First-principles data

Within r²SCAN, P at the Ir Σ11 (113) symmetric tilt GB with [1-10] tilt axis (fcc) (most energetically favourable site, 1 impurity atom per 0.86 nm²) is found to have a shortest P-Ir distance from the solute of 2.38 Å, a Bader charge of the P solute of 0.17 e and a Voronoi volume of the P solute of 13.9 Å³.